- H-covered Si0.75Ge0.25(001)-2×1, strained to the lattice of Si (−1.0%), reaction Si3H8(g) + H* → SiH3* + Si2H6(g) (exchange with a surface group; the molecule's Si atom gives one of its own H atoms to the leaving group, and takes the surface's) at a surface Si atom, 2.36 nm² cell: r2SCAN+rVV10 (remark: one random arrangement of the alloy) zero-point correction to Ea from the adsorbed state -0.08 eV, ZPE correction to the apparent activation barrier, measured from the separated reactants -0.05 eV, zero-point energy correction to the adsorption energy before reaction 0.04 eV, ΔE_ZPE of the overall reaction, from separated reactants to separated products 0.00 eV
- Y3AlC (Pm-3m), r2SCAN-relaxed structure: hybrid DFT (HSE06) (remark: its Fermi surface is small, so slight doping could change this greatly) average Fermi velocity 3.38 ×10⁵ m/s
- reaction 1.321 NbSi2(s) + NbCl5(g) → 0.4643 Nb5Si3(s) + 5/4 SiCl4(g): optB88-vdW//rev-vdW-DF2 (remark: this method missed its lab check, putting depositions too far uphill) ΔEel for the reaction -0.53 eV, Gibbs free energy of reaction at 200 °C and 1 bar partial pressure of each gas -0.59 eV, Gibbs free energy of reaction at 300 °C and 1 bar partial pressure of each gas -0.60 eV, Gibbs free energy of reaction at 400 °C and 1 bar partial pressure of each gas -0.61 eV
- alpha-quartz SiO2 (P3221), Bi on Si's site, net spin 1 μB at charge 0 and 0 μB at charge -1: hybrid DFT (HSE06) total mass-weighted distortion ΔQ (0/-1) 14.48 amu^½ Å, maximum atomic displacement between charge states 0 and -1 1.59 angstrom
- zinc- and oxygen-doped cubic rocksalt Al0.75Sc0.25N (4.17% of cation sites and 4.17% of anion sites, respectively), no applied stress, one SQS realization with cell contents Al34Sc12Zn2N46O2: r2SCAN+rVV10 effective coordination number of N 5.8, average bond distance of N to its bonded neighbors 2.076 angstrom, effective coordination number of O 5.5, average bond distance of O to its bonded neighbors 2.122 angstrom
- aqueous [Ga(C2H5O7P2)(OH)(H2O)2]⁻ ion, trigonal bipyramidal, singlet, ligand bound by 2 phosphoryl O, protonated at alcohol O and phosphoryl O; ligand, in any protonation state: 1-hydroxyethane-1,1-diphosphonate: ωB97M-V/SMD//B3LYP-D4 with no outer waters HOMO eigenvalue -9.665 eV, E_LUMO (possibly a diffuse state) 0.592 eV, gas-to-solution transfer energy (continuum solvent model) -338.7 kJ/mol, electric dipole moment with respect to the center of mass 7.63 D
- Na5Sn2 (R-3m), r2SCAN structure: r2SCAN + SOC + Boltzmann transport with a constant mean free path (remark: the same calculation in r2SCAN missed its lab check; a component's sign depends on the scattering that is assumed) ordinary Hall effect (OHE) coefficient in a weak a-axis magnetic field at 295 K (negative for electrons) 11.1 ×10⁻¹⁰ m³/C, low-field ordinary Hall coefficient RH at 295 K for B ∥ c -0.123 ×10⁻¹⁰ m³/C, direction-averaged ordinary low-field Hall coefficient RH at 295 K (negative for electrons) 7.37 ×10⁻¹⁰ m³/C
- ZrCp(NMe2)3 adsorbed on θ-TaN(0001), with a full layer of NH in the places of the next N, molecular adsorption, coverage 1.12 nm⁻²: vdW-DF2 (remark: not checked against measurements; an idealized termination) E_ads (negative for stable adsorption) -0.85 eV